First-principles data

Hartree-Fock+SOC predicts that Mg₂GaBiO₆ in R3 has a volume of 10.6 Å³ per atom.
HSE06 gives Cu4Ag4Ge in I4/mmm a calculated band gap of 0.00 eV.
HSE06 predicts that FeCu4S4 in I-42m (at 1.5 GPa) has a volume of 16.9 Å³ per atom.
vdW-DF-C09 predicts that Ti₂Pt₂SnSi in P4̄m2 has a calculated smallest direct gap of 0.837 eV.
MGGAC gives AsGaO₂S in P4mm a mean electron effective mass of 0.27 electron masses.
r2SCAN predicts that Ba₂Nb₂O₇ in C2/m (16 GPa) (remark: without LO-TO splitting) has a highest zone-center phonon frequency of 854 cm⁻¹.
HSE12s gives LaY₂In in P4/mmm (remark: without LO-TO splitting) a highest zone-center phonon frequency of 139 cm⁻¹.
HSE06 predicts that ScAgGaSn in Pmmm has a calculated band gap of 0.00 eV.